Ga4As3Sb in R3m, -0.8% biaxial strain in the (0001) plane
functional: GFN1-xTB (tight binding)
volume: 25 Å³/atom

KBe2BO3F2 in R32, at 20 GPa
functional: PBEsol
static relative permittivity: 5

HfSnSi2O8 in P2, +2% biaxial strain in the (010) plane, other dimensions held
functional: PBE
⟨d_NN⟩: 1.862 Å
minimum first-shell distance around Si: 1.811 Å
longest Si–X distance (X = first-shell neighbor): 1.936 Å

CuRh2N2Cl2 in R3m, No. 160, +2.25% biaxial strain in the (11-20) plane
functional: PET-OMAD-S (machine-learned potential)
energy difference ΔE with respect to the unstrained lattice: 7.743 meV/atom
mean in-plane stress σ_∥ (positive = tensile): 3.828 GPa

LuNbN2Br2, isolated sheet
functional: TPSS
remark: doubtful
electron affinity (EA): 5.9 eV

lead iron molybdenum oxide (PbFeMoO5) in P-1, No. 2
functional: PBE+U
formation energy: -1.8 eV atom⁻¹

cadmium zinc sulfide (CdZn4S5) in R3m, No. 160
functional: PET-OMat-S (machine-learned potential)
volume: 21 Å³/atom

hafnium titanium oxide (HfTi3O8) in C222, No. 21, -3% biaxial strain in the (001) plane
functional: GFN1-xTB (tight binding)
calculated min. direct gap: 1.520 eV

NbSSe in P-6m2
functional: GFN1-xTB (tight binding)
density of states within about 0.2 eV of the Fermi energy: 1.506 states/eV per atom

hafnium tin oxide (Hf3SnO8) in Amm2, No. 38
functional: PBEsol
effective mass of electrons: 0.52 m₀

tantalum zinc silicide (Ta2ZnSi) in Pmmm, No. 47
functional: SCAN
remark: doubtful: it includes the strain energy of another functional's geometry
formation energy: -0.1 eV atom⁻¹

ZrSiO4 in P4/nbm, +4.5% shear strain between [100] and [001]
functional: PBEsol
remark: doubtful
effective mass of electrons: 1.93 m₀

BNbC2 in P6_3mc, No. 186
functional: PBEsol
mass density: 5.280 g/cm^3
⟨d_NN⟩: 1.761 Å
lattice parameter a: 3.064 Å
length of lattice vector c: 9.883 Å
mean distance between the niobium site and the 4 closest atoms: 2.027 Å

CaCeFe2O6 in R32
functional: CHGNet 0.3.0 (machine-learned potential)
remark: without LO-TO splitting
ω_max(Γ): 624 cm-1

gallium phosphide (GaP) in R-3m, No. 166, -0.75% biaxial strain in the (0001) plane
functional: PBEsol
lowest optical phonon frequency at Γ (imaginary shown as negative): 76.58 cm-1

barium lead tin oxide (BaPb2Sn3O9) in P4/mmm, No. 123, +2% biaxial strain in the (001) plane
functional: PBE
out-of-plane strain normal to (001): -1.216 %